Calculated properties

diamond cubic silicon, Cd at a substitutional site, charge -1, spin 1/2, about Cs symmetry, nucleus: Si with 3 Si at 2.32 to 2.35 Å and 1 Cd at 2.49 Å, 4.07 Å from the atom with the most spin, mean of 2 alike by HSE06 hybrid DFT (remark: sensitive to the k-mesh; the isotropic part lacks core polarization) -> principal ²⁹Si hyperfine value (smallest in size) -6.14 MHz, principal ²⁹Si hyperfine value (middle in size) -6.61 MHz, principal ²⁹Si hyperfine value (largest in size) -22.3 MHz